{"formula": "Hf2PdSi2", "sg": "Immm, orthorhombic", "xc": "r2SCAN+SOC", "density of states N(E) averaged over approximately E_F ± 0.2 eV [states/eV per atom]": 0.493}
{"formula": "Sr4B2O6BrCl", "sg": "P3m1, trigonal", "xc": "HLE16", "average electron effective mass [m0]": 0.58}